Simulation summary

SrPdAuSn2 (P4/nmm), (100) surface, 7.0 Å film by r²SCAN => average DOS within approximately ±0.2 eV of the Fermi level 0.445 states/eV per atom